Calculated properties

crystal & symmetry & system & method & remark & result \\
\hline
a-HfO$_2$ (6.7 OH/nm²) & - & reaction [C2H3O2]* + HfCp2Cl2 → Cl* + [C2H3O2]Hf(C5H5)2Cl* (HfCp2Cl2 = dichlorobis(cyclopentadienyl)hafnium) at a full inhibitor layer of acetic acid (bound by AcOH + OH* → C2H3O2* + H2O; 6.7 per nm²), less one molecule per cell,, 1.19 nm² supercell & r2SCAN+rVV10 & not checked against measurements; an unconfirmed saddle; one patch of a glass that a learned potential made & transition-state energy referenced to the reactants at infinite separation 0.60 eV; E$_{TS}$ − E$_{IS}$, with the adsorbed state as initial state (IS) 1.36 eV \\
P in place of one Ta atom 3.3 Å below the Si-terminated TaSi2(10-12) surface & - & P relaxes off the site & BEEF-vdW on rescaled rev-vdW-DF2 geometries & the same calculation in rev-vdW-DF2 missed its lab check on pure metals; metastable, as a structure with a displaced host atom lies lower; reference state: metastable, as a structure with a displaced host atom lies lower & E$_{segr}$ from a like site at 4.2 Å depth to this site (negative if exothermic) -0.52 eV \\
clean c-TaN(100) with a distorted structure & - & surface Ta atom (bonded to 5 N, and to C of the adsorbate; 0.6 Å below the adsorbate-free surface's top heavy atom; one of 3 alike) beside intact adsorbed aniline, areal coverage of 0.65 per square nanometer & PBEsol ΔSCF on r2SCAN+rVV10 geometries & its lab check passed, but had no case like this; the thin slab distorts; the surface is metastable, as it has a lower form; the slab is probably too thin, so it may be 0.4 eV off; its calibration, in a metal, may not carry over & BE(Ta 4f7/2) relative to the Fermi edge with single-line experimental calibration 23.69 eV \\
gas-phase reaction Al(CH3CH(CH2)CH3)2(CH3O) → Al(CH3CH(CH2)CH3)(CH3O)(CH3) + CH3CHCH2 & - & - & r2SCAN-D4//PBE0-D3(BJ) & the same calculation in ωB97M-V missed its lab check & enthalpy of reaction at 298 K 76.5 kJ mol⁻¹ \\
Ru(0001)-(2×2) with 0.25 ML of O in hcp sites & - & C atom (in C5H5Ru; bonded to H, 2 C and Ru; one of 5 alike) of the adsorbed product of the step RuCp2 → Ru(C5H5)* + C5H5*, areal coverage of 0.99 per square nanometer & PBEsol ΔSCF on r2SCAN+rVV10 geometries & not checked against measurements; the product may have lower forms & work-function-corrected C 1s BE shift (adsorbate-free surface Φ added) relative to C bonded to H, 2 C and Ru in gas-phase Ru(C5H5)2 -0.31 eV \\
gaseous AlOF⁺ & - & doublet, cation of: fluorooxoaluminium & ωB97X-D3(BJ) & - & Al–O separation 1.701 Å; Al–F separation 1.594 Å; bond angle ∠(F–Al–O) 180 degrees \\
amorphous oxide of In and Zn in the atomic ratio 1:3 & - & In atom (with a share of the trapped electrons; neighbours O at 2.14, 2.20, 2.20, 2.23 and 2.31 Å; nearest metal Zn at 3.02 Å; 4.45 Å from the defect) at interstitial H (charge -1; as a hydroxyl; nearest metals Zn at 2.3 Å, Zn at 2.4 Å, In at 2.7 Å, Zn at 2.7 Å and Zn at 2.8 Å) & r2SCAN & a learned potential made the glass; it may ionize in a larger cell; metals trap two of the electrons, and in HSE06 such forms are almost never as stable as charge +1 & s-electron gain inside the atomic sphere vs. the same atom with no defect 0.05 \\
amorphous InGaZnO$_4$ quenched at 270 K/ps & - & O atom (bonded to 1 In, 1 Ga and 2 Zn; 3.98 Å from the defect) at interstitial H (charge +1; as a hydroxyl; nearest metals Zn at 2.4 Å, Zn at 2.6 Å, In at 2.7 Å, Ga at 3.0 Å and In at 3.0 Å) & LAK on r2SCAN geometries & such values missed their lab check; a learned potential made the glass; includes a lasting rearrangement of the glass & ¹⁷O quadrupolar coupling constant C_Q 3.71 MHz \\
clean W(110) surface & - & reaction CoCp2 → C10H9Co* + H* (by C-H scission; CoCp2 = bis(cyclopentadienyl)cobalt), cell footprint 1.13 nm², gas pressure set to 10 Pa & transition-state theory on optB88-vdW//r2SCAN+rVV10 & r2SCAN+rVV10 missed its lab check on sticking probabilities & log10 of the reaction probability per surface collision at 250 °C 0.0 \\
the gas-phase ion-pair formation e⁻ + ReCl2 → ReCl⁺ + Cl⁻ + e⁻ & - & - & ωB97M-V//ωB97X-D3(BJ) & not checked against measurements & 0 K thermochemical limit for the reaction 8.80 eV \\
clean TiN(100) surface & - & surface N atom (bonded to 2 Ti, and to N of the adsorbate; 1.1 Å above the adsorbate-free surface's top heavy atom) beside adsorbed atomic N, areal coverage of 0.86 per square nanometer & RPBE ΔSCF on r2SCAN+rVV10 geometries & its lab check passed, but had no case like this; a bond of the surface opens & BE(N 1s) relative to the Fermi edge with single-line experimental calibration 397.10 eV; N 1s binding energy shift relative to the substrate peak -0.12 eV \\
Ag at the coincidence interface of Mo(110) with Ti-terminated TiN(111) & - & one solute atom per 0.98 nm², matched at 14:13 surface cells, rotated by 0.8°, TiN strained by 0.2% and -2.7% & r2SCAN & not checked against measurements; an idealized interface, with no sites tried inside the TiN & segregation energy at the preferred site with respect to the substitutional position in bulk Mo (negative = exothermic) -0.69 eV \\
aqueous Si(OSiH$_3$)$_2$F-OSiH$_3$ + HF + H$_3$O⁺ reaction (Si–O cleavage, SiO$_2$ cluster model) & - & 3 extra explicit H2O, [preassociated etchant] = 1 M, associative mechanism & ωB97M-V/SMD//B3LYP-D4 & this method missed its lab check; in ωB97M-V/SMD it lies below a neighboring minimum, so is no barrier from that side & free energy of the third transition state (Si-O bond breaking) with respect to the isolated reactants at 25 °C 46.1 kJ mol⁻¹ \\
α-diarsenic triselenide & - & point defect Mo$_\text{i}$ & r2SCAN+rVV10 & - & Q$_{Bader}$(Mo), q = +3 1.23 e; Q$_{Bader}$(Mo), q = +2 1.10 e; Q$_{Bader}$(Mo), q = +1 1.07 e; Q$_{Bader}$(Mo), q = -1 1.02 e; Q$_{Bader}$(Mo), q = -2 0.97 e \\
aqueous conversion of [Ga(C3H3O4)(H2O)5]²⁺ (octahedral, singlet, ligand bound by 1 carboxyl O, protonated at carboxyl O) to [Ga(C3H3O4)(H2O)4]²⁺ (octahedral, singlet, ligand bound by 2 carboxyl O, protonated at carboxyl O) & - & balanced by liquid water; ligand, in any protonation state: malonate & LC-ωPBE-D3(BJ)/SMD//B3LYP-D4 with no outer waters & not checked against measurements & Gibbs energy change under standard-state conditions at 25 °C 1.7 kJ mol⁻¹ \\
amorphous In-Ga-Zn oxide (In:Ga:Zn = 3:1:2) & - & O atom (bonded to 3 In and 1 Zn; 3.83 Å from the defect) at interstitial H (charge +1; as a hydroxyl; nearest metals In at 2.6 Å, In at 2.6 Å, In at 2.7 Å, In at 3.1 Å and In at 3.3 Å) & LAK on r2SCAN geometries & such values missed their lab check; a learned potential made the glass; the sign means little, as η is near 1 & ¹⁷O quadrupolar coupling constant C_Q -1.29 MHz \\
a-TiO$_2$ (4.1 OH/nm²) & - & tricarbonyl(trimethylenemethane)ruthenium adsorbed on a full inhibitor layer of bis(dimethylamino)dimethylsilane (bound by SiMe2(NMe2)2 + H* → SiC4H12N* + C2H7N; 2.0 per nm²), 1.46 nm² supercell & r2SCAN+rVV10 & one patch of a glass that a learned potential made & minimum molecule–inhibitor H–H distance 2.21 Å; precursor Ru height above the top non-hydrogen atom of the undisturbed layer 0.3 Å; Bader charge of the adsorbate -0.03 e \\
HfZrO4 & Pc & C on O's site, polar orthorhombic phase, Hf and Zr in alternate (001) planes, charge +2, at a 4-fold site of O, C1 symmetry, local vibrational mode: the highest of 2, mainly a stretch of O-C & r2SCAN & its lab check passed, but had no case like this & harmonic isotope shift ν(¹³C) − ν(¹²C) for substitution of the defect C atom -18.4 cm⁻¹; change in harmonic vibrational frequency on ¹⁸O labelling of one ¹⁶O lying 1.47 Å from the C of the defect -16.4 cm⁻¹ \\
conversion of surface-bound NH$_3$ to surface-bound NH$_2$ and one H adatom on Ir(111) with acac preadsorbed at an areal density of 1.9 nm⁻² & - & 1.61 nm² cell, acac: acetylacetonate & r2SCAN+rVV10//rev-vdW-DF2 & not checked against measurements & reaction energy relative to isolated adsorbed species, without coadsorbate interactions 0.61 eV \\
ligand-exchange channel of the gas-phase ScBr$_3$ + SiH$_3$N(CH$_3$)$_2$ reaction leading to Sc(N(CH$_3$)$_2$)Br$_2$ + SiH$_3$Br & - & - & r2SCAN-D4//ωB97X-D3(BJ) & not checked against measurements & ΔH$_{rxn}$ at 298 K 37.6 kJ mol⁻¹ \\
rutile tin(IV) oxide & - & point defect V$_\text{Sn}$, charge -1, spin 1/2, about C1 symmetry, nucleus: O with 1 O at 1.31 Å and 1 Sn at 2.39 Å, part of the defect and with the most spin & r2SCAN on HSE06 geometries & the state is in doubt; in a test radical the isotropic part was over 25% off the all-electron value & a$_{iso}$(¹⁷O) -86.3 MHz; ¹⁷O anisotropic hfi parameter (A∥ − a)/2 -101 MHz \\
Ti-substituted Pca2₁ ZrO$_2$, 6.25% of cation sites & - & film orientation (001), biaxial strain -2%, alloy model: one Zr$_{30}$Ti$_2$O$_{64}$ SQS, domain state: single, tensor axes: 1 = long axis, 3 = P direction from the fluorite reference & r2SCAN+rVV10 & not checked against measurements & stiffness tensor element c$_{44}$ 89 GPa; stiffness tensor element c$_{55}$ 98 GPa; stiffness tensor element c$_{66}$ 144 GPa \\
clean Co(0001) surface & - & inhibitor layer of acetylacetone (enol) (bound by Hacac → C5H7O2* + ½ H2), lateral cell area 1.47 nm², 0.7 molecules per square nanometre & r2SCAN+rVV10 & - & work function Φ 4.27 eV \\
Ti(NMe2)4 adsorbed on 4H-SiC(0001), with one H on each top Si atom & - & coverage 1.02 per nm², intact & rev-vdW-DF2//r2SCAN+rVV10 & not checked against measurements & E$_{ads}$ (negative for stable adsorption) -0.53 eV \\
monoclinic P21/c Hf$_{0.5}$Zr$_{0.5}$O$_2$ with 9.38% cation-site Cd doping and 4.69% of O sites vacant for charge compensation & - & 0 GPa, Zr$_{15}$Hf$_{14}$Cd$_3$O$_{61}$ quasirandom supercell, single configuration & HSE06 & not checked against measurements & calculated E$_{gap}$ (counting any defect levels) 4.68 eV \\
reaction Al(CH3)3* → Al(CH3)2* + CH3* on Al-terminated RuAl(100) precovered with 1.9 tmm per nm² & - & 1.07 nm² cell, tmm: trimethylenemethane & rev-vdW-DF2 & - & Al-C separation at the saddle point for the dissociating bond 3.77 Å; TS imaginary mode frequency with a frozen slab (absolute value) 80 cm⁻¹; zero-point energy contribution to the forward activation barrier -0.01 eV \\
SiF2I2 adsorbed on Si-terminated C54-TiSi2(111) & - & - & rev-vdW-DF2 & - & intramolecular F–Si bond length of the adsorbed species 1.59 Å; longest intra-adsorbate Si-I bond length 2.43 Å \\
Mo-doped antipolar o-ZrO$_2$ (Pbca) with 6.25% Mo and 3.12% compensating vacancies, both as fractions of the cation sites & - & 0 GPa, Zr$_{29}$Mo$_2$O$_{64}$ quasirandom supercell, single configuration & r2SCAN+rVV10 & not checked against measurements & shortest lattice parameter of the pseudocubic cell 5.010 Å; median of the three pseudocubic lattice parameters 5.073 Å; largest of the three pseudocubic cell lengths 5.247 Å \\
single Ir atom on free-standing monolayer 1H-MoTe$_2$ with a single Mo vacancy & - & as adsorbed & r2SCAN+rVV10 & this method missed its lab check & distance of the atom from the monolayer mid-plane 2.54 Å \\
dissociation of MoH(CO)2 into Mo(CO)2 and H in the gas phase & - & - & r2SCAN-D4//ωB97X-D3(BJ) & not checked against measurements; a ground state's spin is unsure & bond dissociation energy (BDE) at 0 K 2.78 eV \\
MFM capacitor at 0 V (ferroelectric: tetragonal P4mm BaTiO$_3$ (001), both electrodes: Au (001)) & - & 17 cation planes thick, ending in BaO, fcc Au strained to fit the film, abrupt single-domain model, planes counted from the interface that the polarization points away from & r2SCAN+rVV10 & not checked against measurements & average atoms-in-molecules (AIM) charge per cation in cation layer 7 1.56 e; average atoms-in-molecules (AIM) charge per cation in cation layer 8 2.30 e; average atoms-in-molecules (AIM) charge per cation in cation layer 9 1.56 e; average atoms-in-molecules (AIM) charge per cation in cation layer 10 2.30 e; average atoms-in-molecules (AIM) charge per cation in cation layer 11 1.56 e; average atoms-in-molecules (AIM) charge per cation in cation layer 12 2.30 e \\
amorphous In-Ga-Zn-O (In:Ga:Zn = 3:1:1) & - & O atom (bonded to 3 In; 3.22 Å from the defect) at an O vacancy holding one H (charge -1; as H on metal; the missing O was bonded to 2 In and 1 Ga; nearest metals Ga at 1.9 Å, In at 2.2 Å, In at 2.5 Å, In at 3.5 Å and In at 3.7 Å) & r2SCAN & such values missed their lab check; a learned potential made the glass; it may ionize in a larger cell; metals trap two of the electrons, and in HSE06 such forms are almost never as stable as charge +1 & ¹⁷O quadrupolar coupling constant C_Q 4.19 MHz; electric field gradient asymmetry parameter 0.37 \\